First-principles data

| Formula | Functional | Remark | Refractive index at 1550 nm |
|---|---|---|---|
| Ge0.06As0.31Te0.56S0.07 glass | r2SCAN with HSE06's shift | a learned potential made the glass | 4.218 |
| amorphous Ge23Se42Te35 | r2SCAN with HSE06's shift | a learned potential made the glass | 3.138 |
| As0.31Sb0.15Se0.54 glass | r2SCAN with HSE06's shift | a learned potential made the glass | 3.124 |
| Ge0.3As0.15Sb0.24Se0.31 glass | r2SCAN with HSE06's shift | a learned potential made the glass | 4.342 |
| Ga0.3Ge0.27Te0.35Se0.08 glass | r2SCAN with HSE06's shift | a learned potential made the glass | 4.041 |
| Ge0.28Sb0.12Se0.6 glass | r2SCAN with HSE06's shift | a learned potential made the glass | 2.924 |
| Ge0.4Sb0.16Se0.21S0.23 glass | r2SCAN with HSE06's shift | a learned potential made the glass | 3.778 |
| Ge0.36P0.07Se0.51S0.06 glass | r2SCAN with HSE06's shift | a learned potential made the glass | 2.763 |
| amorphous As33Ge6Se61 | r2SCAN with HSE06's shift | a learned potential made the glass | 2.733 |
| amorphous As41Ge24Te27Se8 | r2SCAN with HSE06's shift | a learned potential made the glass | 4.079 |
| Ge0.47Te0.29Se0.15S0.09 glass | r2SCAN with HSE06's shift | a learned potential made the glass | 4.123 |
| As0.27Te0.36Se0.3S0.07 glass | r2SCAN with HSE06's shift | a learned potential made the glass | 3.605 |
| As0.39Te0.13Se0.48 glass | r2SCAN with HSE06's shift | a learned potential made the glass | 3.136 |
| Ge0.14Te0.67Se0.19 glass | r2SCAN with HSE06's shift | a learned potential made the glass | 4.148 |
| Ga0.05Ge0.18Te0.77 glass | r2SCAN with HSE06's shift | a learned potential made the glass | 4.499 |
| Si0.21Te0.49Se0.3 glass | r2SCAN with HSE06's shift | a learned potential made the glass | 3.136 |
| In0.12Ge0.17Si0.35Te0.36 glass | r2SCAN with HSE06's shift | a learned potential made the glass | 4.201 |
| Ge0.27Sb0.18Te0.55 glass | r2SCAN with HSE06's shift | a learned potential made the glass | 4.708 |
| In0.14Sb0.05Te0.81 glass | r2SCAN with HSE06's shift | a learned potential made the glass | 4.774 |
| As0.13Sb0.31Se0.56 glass | r2SCAN with HSE06's shift | a learned potential made the glass | 3.323 |
| amorphous Ge27Se56Te17 | r2SCAN with HSE06's shift | a learned potential made the glass | 2.688 |
| Si0.34Te0.66 glass | r2SCAN with HSE06's shift | a learned potential made the glass | 2.931 |
| Sb0.56Se0.44 glass | r2SCAN with HSE06's shift | a learned potential made the glass | 4.192 |
| Ge0.34Te0.66 glass | r2SCAN with HSE06's shift | a learned potential made the glass | 4.661 |
| amorphous Ge28Si24Se38S10 | r2SCAN with HSE06's shift | a learned potential made the glass | 2.913 |
| amorphous Ge21Te40S39 | r2SCAN with HSE06's shift | a learned potential made the glass | 3.077 |
| Ge0.42Te0.58 glass | r2SCAN with HSE06's shift | a learned potential made the glass | 4.822 |
| Ge0.31As0.15S0.54 glass | r2SCAN with HSE06's shift | a learned potential made the glass | 2.522 |
| Ge0.27Si0.05Te0.21Se0.47 glass | r2SCAN with HSE06's shift | a learned potential made the glass | 2.770 |
| amorphous Sb35Ge15Se50 | r2SCAN with HSE06's shift | a learned potential made the glass | 3.812 |
| amorphous Ge30In18Te52 | r2SCAN with HSE06's shift | a learned potential made the glass | 4.440 |
| Ge0.27Te0.4S0.33 glass | r2SCAN with HSE06's shift | a learned potential made the glass | 3.335 |